DFT results

SiO2 on Si0.75Ge0.25(110) strained to Si, Si dangling bond (backed by three Si, a centre of the Pb family) near the interface, 0.7 Å into the Si0.75Ge0.25 from interface 2, total charge -1, reaction: Si-H → H in one of that atom's back bonds
functional: r²SCAN + harmonic transition-state theory
remark: one path at one site in one model; a carrier stays in the bands, so the reacting atoms have another charge; only H's modes are counted, with one too many at the saddle; no tunnelling; the same calculation in HSE06 missed its lab check
H/D KIE for the forward step at 125 °C: 1.2
H/D KIE for the forward step at 400 °C: 1.1

O vacancy close to the o-Hf₀.₅Zr₀.₅O₂(100)/a-Al₂O₃ heterointerface, 5.1 Å into the amorphous Al2O3 from interface 1, total charge +1, reaction: H in the O vacancy → the vacancy + H on a nearby anion
functional: r²SCAN + harmonic transition-state theory
remark: one path at one site in one model; an end point may not be fully relaxed; only H's modes are counted; no tunnelling; not checked against measurements
H/D KIE for the forward step at 125 °C: 1.6
H/D KIE for the forward step at 400 °C: 1.5
factor by which the reverse reaction is faster with hydrogen than with deuterium at 125 °C: 4.1
factor by which the reverse reaction is faster with hydrogen than with deuterium at 400 °C: 2.5

Ga3≡As• dangling bond near the HfO₂/GaAs(110) interface, 1.2 Å into the GaAs from interface 2, the lower (110) face of GaAs against HfO2, total charge 0, reaction: As• + NH3 → As-NH2 + H
functional: r²SCAN + harmonic transition-state theory
remark: one path at one site in one model; the released atom ends up bonded, not free; more than one step, with one saddle converged; only H's modes are counted, with one too many at the saddle; no tunnelling; not checked against measurements
H/D KIE for the forward step at 125 °C: 3.0
H/D KIE for the forward step at 400 °C: 1.7
factor by which the reverse reaction is faster with hydrogen than with deuterium at 125 °C: 0.9
factor by which the reverse reaction is faster with hydrogen than with deuterium at 400 °C: 0.9

Si dangling bond (backed by two Si and one O) near the interface of SiO2 on Si(001) under 1.5% biaxial compression, 0.7 Å into the Si from interface 2, total charge 0, reaction: Si• + H2 → Si-H + H
functional: r²SCAN + harmonic transition-state theory
remark: one path at one site in one model; the released atom ends up bonded, not free; only H's modes are counted; no tunnelling; the same calculation in HSE06 missed its lab check
H/D KIE for the forward step at 125 °C: 4.6
H/D KIE for the forward step at 400 °C: 2.8
factor by which the reverse reaction is faster with hydrogen than with deuterium at 125 °C: 3.6
factor by which the reverse reaction is faster with hydrogen than with deuterium at 400 °C: 2.2

regular silicon–oxygen bond near the interface of SiO₂ on Si₀.₅Ge₀.₅(001) strained to silicon, 0.8 Å into the amorphous SiO2 from interface 1, total charge 0, reaction: Si-O + HF → Si-F + H-O
functional: r²SCAN + harmonic transition-state theory
remark: one path at one site in one model; an end point may not be fully relaxed; only H's modes are counted, with one too many at the saddle; no tunnelling; not checked against measurements
H/D KIE for the forward step at 125 °C: 1.8
H/D KIE for the forward step at 400 °C: 1.4
factor by which the reverse reaction is faster with hydrogen than with deuterium at 125 °C: 2.1
factor by which the reverse reaction is faster with hydrogen than with deuterium at 400 °C: 1.5

O-vacancy defect near the interface between Al₂O₃ and GaN(0001), 1.7 Å into the amorphous Al2O3 from interface 2, the N face, (000-1), of GaN against Al2O3, total charge +1, reaction: H in the O vacancy → the vacancy + H on a nearby anion
functional: r²SCAN + harmonic transition-state theory
remark: one path at one site in one model; only H's modes are counted, with one too many at the saddle; no tunnelling; not checked against measurements
H/D KIE for the forward step at 125 °C: 0.4
H/D KIE for the forward step at 400 °C: 0.6
factor by which the reverse reaction is faster with hydrogen than with deuterium at 125 °C: 1.2
factor by which the reverse reaction is faster with hydrogen than with deuterium at 400 °C: 1.1

Si DB with two Si and one O nearest neighbours near the interface of Si(001)/SiO₂/HfO₂:La, 0.5 Å into the Si from interface 1, the upper (001) face of Si against SiO2, total charge 0, reaction: Si-H → bare Si + H in a nearby bond
functional: r²SCAN + harmonic transition-state theory
remark: one path at one site in one model; only H's modes are counted; no tunnelling; the same calculation in HSE06 missed its lab check
H/D KIE for the forward step at 125 °C: 1.8
H/D KIE for the forward step at 400 °C: 1.6
factor by which the reverse reaction is faster with hydrogen than with deuterium at 125 °C: 1.7
factor by which the reverse reaction is faster with hydrogen than with deuterium at 400 °C: 1.5

•Ga≡N3 defect near the SiO₂/GaN(11̄00) interface, 0.7 Å into the GaN from interface 2, total charge 0, reaction: Ga• + HF → Ga-F + H
functional: r²SCAN + harmonic transition-state theory
remark: one path at one site in one model; an end point may not be fully relaxed; more than one step, with one saddle converged; only H's modes are counted; no tunnelling; not checked against measurements
H/D KIE for the forward step at 125 °C: 7.7
H/D KIE for the forward step at 400 °C: 3.3
factor by which the reverse reaction is faster with hydrogen than with deuterium at 125 °C: 1.5
factor by which the reverse reaction is faster with hydrogen than with deuterium at 400 °C: 1.4

O vacancy close to the o-HfO₂(100)/a-SiO₂ heterointerface, 1.9 Å into the amorphous SiO2 from interface 1, total charge 0, reaction: Si-Si + H2 → Si-H + H-Si
functional: r²SCAN + harmonic transition-state theory
remark: one path at one site in one model; may include a change elsewhere in the stack; only H's modes are counted; no tunnelling; not checked against measurements
H/D KIE for the forward step at 125 °C: 1.8
H/D KIE for the forward step at 400 °C: 1.9